Computed values

RPA@r2SCAN run on Sr2BiI [R-3m], P2/m order with 50% unlike pairs finished: energy relative to the R-3m order = -0.172 meV/atom
hybrid DFT (HSE06) run on Ca2BiI [P4/mmm, no. 123], P2/m-ordered, unlike-pair fraction 67% (remark: doubtful: it includes the strain energy of another functional's geometry) finished: energy relative to the R-3m order = 61.50 meV/atom
RPA@r2SCAN run on CaZrN2 [R-3m, no. 166], P2/m-ordered, unlike-pair fraction 50% finished: energy relative to the R-3m order = 0.028 meV/atom
hybrid DFT (HSE06) run on IrCo2AgAl4 [C2/m, no. 12], C2/m ordering (remark: doubtful: it includes the strain energy of another functional's geometry) finished: energy relative to the R-3m order = -20.26 meV/atom
HSEsol+SOC run on CsCl-type ThBi (remark: doubtful: it includes the strain energy of another functional's geometry) finished: energy relative to the R-3m order = -365.4 meV/atom
OFR2 run on SnGeSe2 [Imma] finished: energy relative to the R-3m order = 13.26 meV/atom
DFT-PBEsol run on Na2BrI [Imma, no. 74] finished: energy relative to the R-3m order = 5.956 meV/atom
vdW-DF-cx run on Hf3ZrS8 [C2/m, no. 12] (remark: doubtful: it includes the strain energy of another functional's geometry) finished: energy relative to the R-3m order = -0.076 meV/atom